{"compound": "GaN", "space_group": "P63mc", "system": "wurtzite, (0001)[1-100] shear, all other stress components relaxed", "method": "RPBE", "remark": "the same calculation in r2SCAN missed its lab check", "τ_ideal (true shear stress, first peak) [GPa]": 18.8}
{"compound": "HfO2", "space_group": "P21/c", "system": "baddeleyite-type, a < b < c setting, β = 100°, relaxed (pure) shear on the (110)[001] slip system", "method": "HSE06 on r²SCAN geometries", "remark": "the same calculation in r2SCAN missed its lab check", "ideal shear strength (estimated at the r2SCAN peak strain) [GPa]": 9.95}